arsenic dioxide (AsO2) (space group Pnma), H_i
functional: the study of a defect in DD-RSH-CAM (with r2SCAN+rVV10's lattice and size correction)
interstitial H donor level below the CBM (DD-RSH-CAM): 3.45 eV
E_A − E_VBM of the defect (DD-RSH-CAM): 4.09 eV
distance of the deepest charge transition level from the closer band edge, calculated with DD-RSH-CAM: 3.45 eV
E_f(H_i⁺) at the VBM (DD-RSH-CAM, relative to H2 gas): -3.02 eV

Y3ScO6 (space group Ibca)
functional: HSE06
calculated E_g^dir: 5.85 eV

Na2Ca3Co8Ge8 (space group I4/mmm)
functional: HSE06
calculated E_g: 0.0 eV

LiLaBi4O12 (space group P21/m)
functional: r2SCAN+rVV10
mass per unit volume: 7.44 g/cm^3
formation energy with respect to competing phases: 102 meV/atom
cohesive energy per atom: 4.22 eV per atom

Y12Hf15N28 (space group R-3m)
functional: PBEsol
mass per unit volume: 9.96 g/cm^3
formation energy with respect to competing phases: 25 meV/atom
DOS at E_F: 0.19 per eV per atom

Rb3BiO3 (space group P213)
functional: r2SCAN
optical dielectric constant calculated with r2SCAN: 3.00

PdGe11O24 (space group P1)
functional: r2SCANh
net magnetization: 0.0 Bohr magnetons per atom

Ba4Eu4Zn3PtO15 (space group P63mc)
functional: HSE06
calculated E_g^dir: 2.00 eV

Mn2Fe2Rh5Hg3 (space group Cmme)
functional: r2SCAN
remark: the magnetic order is undecided
maximum atomic magnetic moment μ_max: 3.86 Bohr magnetons
J_s: 1.11 T
absolute value of the spin polarization at E_F: 40 %
energy of the lowest non-ferromagnetic order relative to the ferromagnetic state: 1 meV per magnetic atom

half-Heusler HfRhSb
functional: r2SCAN
calculated E_g^dir: 1.96 eV

CuAlSn2As4 (space group I-42m)
functional: r2SCAN
net magnetization: 0.0 Bohr magnetons per atom

CdSb2O6 (space group P321), (11-21) surface plane
functional: r2SCAN
remark: may be polar
surface formation energy: 1.3 J m⁻²

Hf2BBi2 (space group P-3m1)
functional: revTPSS
formation energy per atom: -0.5 eV per atom

Ba4Sb2Te (space group I-42d), (310) surface plane
functional: r2SCAN
surface formation energy: 0.6 J m⁻²

Ti4Cd4InB6 (space group P3m1)
functional: PBEsol
calculated E_g: 0.0 eV

CuBe3 (space group P-4m2), (111) surface plane
functional: r2SCAN
surface formation energy: 2.5 J m⁻²

β-arsenic tritelluride (space group R-3m)
functional: r2SCAN+rVV10
calculated E_g: 0.3 eV
experimental value: As2Te3 (monoclinic, C2/m): band gap = 1.0 eV (0 K)

Zr2Co (space group I4/mcm)
functional: r2SCAN
calculated E_g: 0.0 eV
experimental value: band gap = 0 eV (a metal, no gap)

scandium carbonate (Sc2(CO3)3) (space group R-3c), B_C
functional: the study of a defect (r2SCAN, against HSE06's band edges, with one trapped carrier's self-interaction removed)
dopant formation energy at mid-gap: 0.29 eV

CaCu6O8 (space group C2/m)
functional: r2SCAN+U+rVV10
bulk modulus B_0: 109 GPa

monoclinic yttrium oxytungstate, V_O (q = 0)
functional: r2SCAN
change in net spin moment caused by a single vacancy: 0.00 Bohr magnetons

LiZn2BS4 (space group Pnma)
functional: r2SCAN
ε_STH − ε_VBM: 0.78 eV
self-trapped hole (STH) binding energy: 0.23 eV

Pd2CdBi (space group P4/mmm)
functional: a learned potential, on a structure that the potential relaxed and DFT didn't
equilibrium volume V_0 from ML force field relaxation only (no DFT relaxation): 18.36 Å³ per atom
MLIP formation energy (MLIP-relaxed structure, no DFT relaxation): -0.338 eV per atom
energy relative to competing phases from a machine-learning potential, on a geometry optimized with the potential but not with DFT: 68 meV/atom

MgPt3Sn5 (space group Imm2)
functional: PBEsol
volume: 22 Å³ per atom

ordered Mg0.5Zn0.5Se (space group Pna21), (320) surface plane
functional: r2SCAN+rVV10
surface formation energy: 0.6 J m⁻²

Co2Ni3Be4Si2 (space group Immm)
functional: a learned potential, on a structure that the potential relaxed and DFT didn't
equilibrium volume V_0 from ML force field relaxation only (no DFT relaxation): 9.77 Å³ per atom
MLIP formation energy (MLIP-relaxed structure, no DFT relaxation): -0.401 eV per atom
energy relative to competing phases from a machine-learning potential, on a geometry optimized with the potential but not with DFT: 88 meV/atom

LiCdBeGaO4 (space group Pc)
functional: r2SCAN
net magnetization: 0.0 Bohr magnetons per atom

CsCo3InSn4 (space group P6/mmm)
functional: r2SCAN+rVV10
volume: 26 Å³ per atom

Rb3VTeSe3 (space group Pnma)
functional: r2SCAN+rVV10
mass per unit volume: 3.98 g/cm^3
formation energy with respect to competing phases: 10 meV/atom
cohesive energy per atom: 3.44 eV per atom

copper(I) vanadate (Cu3VO4) (space group I-42m)
functional: HSE06+D3
formation energy per atom: -1.2 eV per atom

PtHg2 (space group P4/mmm), (101) surface plane
functional: r2SCAN
surface formation energy: 0.8 J m⁻²

FrRb11(OCN)11(SeCN) (space group P1), compare: mixture
functional: BEEF-vdW
remark: relaxed again to a volume 11% larger than its try's
E_f (BEEF-vdW): -0.982 eV per atom
formation energy uncertainty from the BEEF-vdW ensemble: 0.112 eV per atom
ensemble spread of the energy of decomposition into competing phases: 44 meV/atom
ensemble fraction with E < E(competing-phase mixture): 60 %